First-principles data

nickeline (NiAs), uniaxial [0001] strain of -1.5%; PBEsol; mean transverse strain 0.502 %